Calculated properties

* the third transition state in the aqueous cleavage of the Ge-O bond of Ge(OH)3-OSiH3 (a cluster model of SiGe's oxide) by acid hydrolysis with H3O⁺, 1 further explicit water, etchant at 1 mol/L, associative path; at this point: Ge-O breaks and H transfer: B3LYP-D4/C-PCM Ge-O bond distance (bond to the leaving group) 2.722 Å, absolute value of the imaginary frequency 39 1/cm
* TS1 of the acid hydrolysis, with H3O⁺ in aqueous solution, of the Ge-O bond linking Ge(OH)3 and OGe(OH)3 in a GeO2 cluster model, 1 further explicit water, etchant at 1 mol/L, associative path; at this point: Ge-O forms: B3LYP-D4/C-PCM Ge-O bond distance (bond to the leaving group) 1.780 Å, absolute value of the imaginary frequency 69 1/cm, germanium–oxygen separation along the forming bond 2.718 Å, angle of the bond being formed to the leaving-group bond 173 degrees
* the second transition state in the aqueous cleavage of the Ge-O bond of Ge(OH)3-OSiH3 (a cluster model of SiGe's oxide) by oxalic acid, 3 further explicit waters, etchant at 1 mol/L, associative path; at this point: H transfer: B3LYP-D4/C-PCM Ge-O bond distance (bond to the leaving group) 1.818 Å, absolute value of the imaginary frequency 557 1/cm
* third transition state (TS3) in the aqueous cleavage of the Ge-O bond of Ge(OGeH3)2(OH)-OGeH3, a cluster model of GeO2, by F⁻, 3 further explicit waters, etchant at 1 mol/L, associative path; at this point: Ge-O breaks: B3LYP-D4/C-PCM Ge-O bond distance (bond to the leaving group) 2.386 Å, absolute value of the imaginary frequency 45 1/cm
* fourth intermediate in the aqueous cleavage of the Ge-O bond of GeF3-OSi(OH)3 (a cluster model of a silicate of Ge) by OH⁻, 3 further explicit waters, etchant at 1 mol/L, associative path; at this point: adduct: B3LYP-D4/C-PCM Ge-O bond distance (bond to the leaving group) 1.871 Å